Computed values

Li$_2$HgSiTe$_4$ (space group I$\bar{4}$2m, no. 121) (temperature: 600, bands: hse06, carriers: electrons, doping: 19) was studied in r2SCAN's bands fitted to HSE06's (with spin-orbit coupling), where its input bandgap (HSE06+SOC) equals 1.46 eV.
Within r2SCAN's bands fitted to HSE06's (with spin-orbit coupling), Zn$_2$AuInTe$_4$ (zinc gold indium telluride) (space group I$\bar{4}$, no. 82) is found to have an input bandgap (HSE06+SOC) of 0.73 eV.
Within r2SCAN's bands fitted to HSE06's (with spin-orbit coupling), GeSbTe$_3$ (space group R$\bar{3}$, no. 148) (temperature: 600, bands: hse06, carriers: holes, doping: 19) is found to have an input bandgap (HSE06+SOC) of 0.60 eV.
Au$_3$TaTe$_4$ (gold tantalum telluride) (space group P$\bar{4}$3m, no. 215) (temperature: 600, bands: hse06, carriers: holes, doping: 19) was studied in r2SCAN's bands fitted to HSE06's (with spin-orbit coupling), where its input bandgap (HSE06+SOC) equals 1.65 eV.
Within r2SCAN's bands fitted to HSE06's (with spin-orbit coupling), In2Ga2SnTe4 (space group C2) (temperature: 600, bands: hse06, carriers: electrons, doping: 19) is found to have an input bandgap (HSE06+SOC) of 1.14 eV.
Within r2SCAN's bands fitted to HSE06's (with spin-orbit coupling), AuAlTe$_2$ (gold aluminum telluride) (space group Ibam, no. 72) (temperature: 600, bands: hse06, carriers: electrons, doping: 19) is found to have an input bandgap (HSE06+SOC) of 1.36 eV.
MgSn4Te5 (space group I4/m) (temperature: 600, bands: hse06, carriers: holes, doping: 19) was studied in r2SCAN's bands fitted to HSE06's (with spin-orbit coupling), where its input bandgap (HSE06+SOC) equals 0.24 eV.
Within r2SCAN's bands fitted to HSE06's (with spin-orbit coupling), CuGe$_2$P$_3$ (space group Cc, no. 9) (temperature: 600, bands: hse06, carriers: electrons, doping: 19) is found to have an input bandgap (HSE06+SOC) of 0.64 eV.
Sc$_2$In$_8$O$_{11}$ (scandium indium oxide) (space group I4/m, no. 87) (temperature: 900, bands: hse06, carriers: electrons, doping: 19) was studied in r2SCAN's bands fitted to HSE06's (with spin-orbit coupling), where its input bandgap (HSE06+SOC) equals 2.47 eV.
Within r2SCAN's bands fitted to HSE06's (with spin-orbit coupling), Y$_3$GaTe$_6$ (yttrium gallium telluride) (space group Cmc2$_1$, no. 36) (temperature: 900, bands: hse06, carriers: holes, doping: 19) is found to have an input bandgap (HSE06+SOC) of 1.21 eV.
CsSn2GeSb3 (space group Pnma) (temperature: 900, bands: hse06, carriers: electrons, doping: 19) was studied in r2SCAN's bands fitted to HSE06's (with spin-orbit coupling), where its input bandgap (HSE06+SOC) equals 0.62 eV.
2H-SiC (temperature: 300, bands: hse06, carriers: holes, doping: 19) was studied in r2SCAN's bands fitted to HSE06's (with spin-orbit coupling), where its input bandgap (HSE06+SOC) equals 3.16 eV.